First-principles data

With PBEsol, we obtain for Al_{Si} (site 2 of 3) in ordered PtGe₀.₂₅Si₀.₇₅ [Pm] (substitution level 1/12) a lattice parameter a of 5.633 Å, a length of lattice vector b of 3.615 Å, a lattice parameter c of 5.990 Å, a mean dopant-site bond length (CN = 8) of 2.657 Å and a relative change in mean atomic volume of 0.175 %.
With PBE, we obtain for fcc Co a lattice parameter a of 3.526 Å, a calculated density of 8.926 g/cm³, an average nearest-neighbor distance of 2.494 Å and a mean Co–neighbor distance (12 nearest neighbors) of 2.494 Å. When it is measured, a = 3.552 Å (fcc, 298 K, metastable phase) and the density is 8.8 g/cm³ (fcc, 298 K).
With PBEsol, we obtain for P_{S} in Cs₂MnS₂ [Ibam] (dopant: P, 12.5%) a lattice parameter a of 7.154 Å, a length of lattice vector b of 13.84 Å, a lattice parameter c of 6.412 Å, a mean dopant-site bond length (CN = 2) of 2.333 Å and a relative change in mean atomic volume of 0.193 %.
Calculations on Cl_{Se} in HfSn₂S₅Se [P3m1] (substitution level 1/4) with r²SCAN+D3(BJ) yield a lattice parameter a of 3.677 Å, a lattice parameter c of 17.97 Å, a mean dopant-site bond length (CN = 3) of 2.737 Å and a relative change in mean atomic volume of 0.027 %.
With PBE, we obtain for a 2D sheet of ordered AlTe₀.₅Se₀.₅ a lattice parameter a of 3.949 Å and a z_max − z_min of the atomic positions of 5.020 Å.
With PBEsol, we obtain for ordered Sc₀.₅Al₀.₅N [C2/m] a lattice parameter a of 10.03 Å, a length of lattice vector b of 3.024 Å and a lattice parameter c of 5.266 Å.
Calculations on Ti_{Zr} (site 2 of 2) in ordered Hf₀.₂₅Zr₀.₇₅O₂ [Amm2] (substitution level 1/6) with r2SCAN yield a lattice parameter a of 3.607 Å, a length of lattice vector b of 7.197 Å, a lattice parameter c of 10.16 Å, a mean dopant-site bond length (CN = 4) of 1.879 Å and a relative change in mean atomic volume of -1.999 %.
With r2SCAN, we obtain for B_{Si} in ordered Si₀.₅Ge₀.₅ [P3m1] (substitution level 1/18) a lattice parameter a of 3.876 Å, a lattice parameter c of 6.399 Å, a mean dopant-site bond length (CN = 4) of 2.123 Å and a relative change in mean atomic volume of -2.323 %.
Calculations on a 2D sheet of TaWS₄ with PBE yield a lattice parameter a of 3.277 Å, an average nearest-neighbor distance of 2.436 Å, a z_max − z_min of the atomic positions of 3.137 Å, a mean Ta–neighbor distance (6 nearest neighbors) of 2.466 Å and a mean W–neighbor distance (6 nearest neighbors) of 2.433 Å.
Calculations on Si_{Al} in Ti₂AlC MAX phase [P6₃/mmc] (substitution level 1/8) with PBE yield a lattice parameter a of 3.065 Å, a lattice parameter c of 13.62 Å, a mean dopant-site bond length (CN = 12) of 2.947 Å and a relative change in mean atomic volume of -1.016 %.
Calculations on Zn_{Al} (next to 3 As and 1 Sb) in ordered AlAs₀.₅Sb₀.₅ [R3m] (substitution level 1/14) with PBE yield a lattice parameter a of 4.203 Å, a lattice parameter c of 20.94 Å, a mean dopant-site bond length (CN = 4) of 2.573 Å and a relative change in mean atomic volume of -0.489 %.
With PBEsol, we obtain for TiTaCo3Al3 [P-4m2] a lattice parameter a of 3.712 Å and a lattice parameter c of 7.667 Å.